{"compound": "Ba2PdWO6", "space_group": "Fm-3m, cubic", "system": "same cell size and shape as Ba2NiWO6", "method": "DFT (PBEsol)", "mean nearest-neighbor separation [Å]": 2.109, "average Pd-site bond length (6 nearest neighbors) [Å]": 2.102}
{"compound": "ordered Mg0.5Zn0.5O", "space_group": "P3m1, trigonal", "system": "(0001) in-plane biaxial strain of +1.2%", "method": "DFT (PBE)", "out-of-plane strain normal to (0001) [%]": -1.280}